crystal  case  functional  remark  vertical charge transition level above the VBM of amorphous La2O3 (charge 0 → +1) [eV]  relaxation energy after the vertical transition from charge 0 to +1 [eV]  ΔQ (+1/0) [amu^½ Å]
H interstitial near the amorphous La2O3/amorphous HfO2 interface  2.6 Å into the amorphous HfO2 from interface 1, bonded to 1 O at charge +1, bonded to 1 Hf + 2 La at charge -1  DFT-HSE06  one site in one model; a metastable level; the H stays a proton, with its electrons on the stack's own atoms; not converged with the cell's size; a charge may be bound only by the small cell; this method missed its lab check; includes rebonding  2.93  1.29  6.4